Simulation summary

[r2SCAN+rVV10] a-SiO2 surface at a coverage of 4.1 OH/nm², band of the rock of CH2 bonded to C and N (mixed with the rock of CH3 bonded to C; rock of CH3 bonded to N; the higher in wavenumber of 2 such; one mode per cell) at the reacting site after the step O-H* + Hf(NEtMe)4 → O-Hf(NEtMe)3* + HNEtMe, computational cell 1.5 nm² in area (remark: one small patch, and a learned potential made the glass; the product may have lower forms): contribution of the assigned motion to the band = 32 %